## monoclinic HfO2, Li substituting for Hf, total magnetic moment 2 μB for q = +1 and 1 μB for q = 0
DFT (r2SCAN) results
remark: the same atoms are lower as another defect; one charge would lose its carrier to a band; the host also self-traps holes; such energies were too low in their lab check
vertical excitation energy from the VBM to the defect level, initial charge state +1: 0.99 eV

## the gas-phase dissociative electron attachment e⁻ + CoFCl → CoF + Cl⁻
ωB97M-V//ωB97X-D3(BJ) results
remark: not checked against measurements; a ground state's spin is unsure; spin-contaminated
0 K thermochemical limit for the reaction: 0.67 eV

## gas-phase reaction P(NMe2)3 + H2O → P(NMe2)2(OH) + HNMe2
transition-state theory on r2SCAN-D4//PBE0-D3(BJ) results
remark: not checked against measurements; the barrier from the reactants' complex may be much higher
log10 of the reaction frequency per molecule (s⁻¹) in 100 Pa of co-reactant at 200 °C: -10.6
log10 of the reaction frequency per molecule (s⁻¹) in 100 Pa of co-reactant at 300 °C: -8.4
log10 of the reaction frequency per molecule (s⁻¹) in 100 Pa of co-reactant at 400 °C: -6.8

## SrHfO3-based perovskite alloy with 1 Ta on the Hf sublattice and 1 N on the O sublattice per 8 formula units, lowest-energy config. found, stress = 0, SG P1, pseudocubic a ≤ b ≤ c
DFT-PBEsol results
remark: not checked against measurements; the cell is polar, so this may be a frozen ferroelectric's response; includes local shifts around the defects
ionic polarisation using formal charges: 2.8 μC cm⁻²

## an adlayer of CHC on Si-terminated PtSi(011) (axes b < a < c), 1.58 nm² cell
RPBE//rev-vdW-DF2 results
remark: not checked against measurements
mean formation energy per adsorbate at 0.6 per nm², against CH4(g) and H2(g): 3.81 eV
mean formation energy per adsorbate at 2.5 per nm², against CH4(g) and H2(g): 3.82 eV
mean formation energy per adsorbate at 5.1 per nm², against CH4(g) and H2(g): 3.84 eV
mean formation energy per adsorbate at 6.3 per nm², against CH4(g) and H2(g): 4.15 eV

## β-Si3N4, Y substituting for Si, charge +1, spin 1, about Cs symmetry, nucleus: Si with 4 N at 1.73 to 1.75 Å, 3.32 Å from the atom with the most spin, mean of 2 alike
r2SCAN on HSE06 geometries results
remark: the isotropic part lacks core polarization
isotropic ²⁹Si hyperfine parameter A_iso: 3.50 MHz
anisotropic part b of the silicon-29 hyperfine interaction (where A∥ = a + 2b): -0.42 MHz

## isolated B⁰–Mo⁰ atom pair, lowest electronic state found, relative to the separated-atom limit
scalar-relativistic LDA results
remark: not checked against measurements
E_int at R = 0.125 Å: 9723.6 eV
E_int at R = 0.15 Å: 7022.7 eV
E_int at R = 0.2 Å: 4107.4 eV
E_int at R = 0.25 Å: 2662.0 eV
E_int at R = 0.3 Å: 1787.9 eV
E_int at R = 0.35 Å: 1224.6 eV

## O dangling bond (backed by one Si) with added H near the interface of SiO2 on Si(110), 5.8 Å into the a-SiO2 from interface 1
hybrid DFT (HSE06) results
remark: one site in one model; a lower structure may be missing; this method missed its lab check
binding energy (positive if bound) relative to interstitial H 5.2 Å into the amorphous SiO2 (Fermi level at the VBM of Si): 3.49 eV
binding energy (positive if bound) relative to interstitial H 5.2 Å into the amorphous SiO2 (Fermi level at mid-gap of Si): 3.49 eV
binding energy (positive if bound) relative to interstitial H 5.2 Å into the amorphous SiO2 (Fermi level at the CBM of Si): 3.49 eV